Simulation summary

[r²SCAN] tetragonal Ni3CoLa2P4 in No. 115: states at the Fermi level per eV per atom of its element (La 5d) = 0.21, states at the Fermi level per eV per atom of its element (La 4f) = 0.060, states at the Fermi level per eV per atom of its element (Co 3d) = 0.32, states at the Fermi level per eV per atom of its element (Ni 3d) = 0.30, states at the Fermi level per eV per atom of its element (P 3p) = 0.18
[r²SCAN] monoclinic Ga4InBa3 in No. 12: states at the Fermi level per eV per atom of its element (Ba 5d) = 0.50, states at the Fermi level per eV per atom of its element (In 5s) = 0.068, states at the Fermi level per eV per atom of its element (In 5p) = 0.62, states at the Fermi level per eV per atom of its element (Ga 4s) = 0.036, states at the Fermi level per eV per atom of its element (Ga 4p) = 0.40
[r²SCAN] Ba2Cu5Zn5 in Pmmm: states at the Fermi level per eV per atom of its element (Ba 5d) = 1.15, states at the Fermi level per eV per atom of its element (Cu 3d) = 0.11, states at the Fermi level per eV per atom of its element (Zn 3d) = 0.009
[r2SCAN+rVV10] monoclinic Cs2Se3S2 in No. 12: states at the Fermi level per eV per atom of its element (Se 4p) = 0.089, states at the Fermi level per eV per atom of its element (S 3p) = 0.048
[r²SCAN] orthorhombic ZnY2B2 in No. 65: states at the Fermi level per eV per atom of its element (Y 4d) = 0.94, states at the Fermi level per eV per atom of its element (Zn 3d) = 0.015, states at the Fermi level per eV per atom of its element (B 2p) = 0.28
[r²SCAN] tetragonal InZr2Hf in No. 123: states at the Fermi level per eV per atom of its element (Hf 5d) = 0.79, states at the Fermi level per eV per atom of its element (Zr 4d) = 0.84, states at the Fermi level per eV per atom of its element (In 5s) = 0.014, states at the Fermi level per eV per atom of its element (In 5p) = 0.20
[r²SCAN] tetragonal AuAg3Sc4 in No. 123: states at the Fermi level per eV per atom of its element (Sc 3d) = 0.86, states at the Fermi level per eV per atom of its element (Ag 4d) = 0.066, states at the Fermi level per eV per atom of its element (Au 5d) = 0.080
[r²SCAN] monoclinic AlY4SeS2 in No. 10: states at the Fermi level per eV per atom of its element (Y 4d) = 0.54, states at the Fermi level per eV per atom of its element (Al 3p) = 0.37, states at the Fermi level per eV per atom of its element (Se 4p) = 0.076, states at the Fermi level per eV per atom of its element (S 3p) = 0.066